Simulation summary

Fr2MoOI5 [I4mm, tetragonal] by r2SCAN meta-GGA (remark: not the ground state) => formation energy per atom -1.35 eV/atom
LiVTe2 [P6_3/mmc, hexagonal], -1% (0001) biaxial strain by WC => theoretical E_g^dir 0.584 eV
CsAlSe2 [C2/c] by r²SCAN+D3(BJ)-ATM (remark: doubtful: it includes the strain energy of another functional's geometry) => formation energy per atom -1.39 eV/atom
Ta2V3Fe [R-3m, rhombohedral] by HSE12s => theoretical band gap E_g 0.00 eV